a-Ga<sub>2</sub>O<sub>3</sub>, Ga atom (neighbours O at 1.81, 1.87, 1.88 and 1.93 Å; nearest metal Ga at 2.99 Å; 4.33 Å from the defect) at an O vacancy holding one H (charge 0; as H on metal; the missing O was bonded to 3 Ga; nearest metals Ga at 1.5 Å, Ga at 1.7 Å, Ga at 2.7 Å, Ga at 2.8 Å and Ga at 3.4 Å) by r²SCAN (remark: a learned potential made the glass; this form is never the stable one in HSE06) => s-like net spin within the atom's PAW radius 0.005 electrons, p-electron spin moment of the atom within its PAW sphere 0.004 electrons, d spin density integrated over the atom's PAW sphere 0.001 electrons
amorphous phase of InGaZnO<sub>4</sub> (270 K/ps quench), H atom (neighbours Ga at 1.59 Å (which has 4 O), Ga at 1.74 Å (3 O); nearest O at 2.39 and 2.49 Å) at an O vacancy holding one H (charge 0; as H on metal; the missing O was bonded to 1 In and 2 Ga; nearest metals Ga at 1.7 Å, Ga at 1.7 Å, Zn at 2.9 Å, In at 3.4 Å and Zn at 3.5 Å) by LAK on r2SCAN geometries (remark: a learned potential made the glass; this form is never the stable one in HSE06) => s-like net spin within the atom's PAW radius 0.001 electrons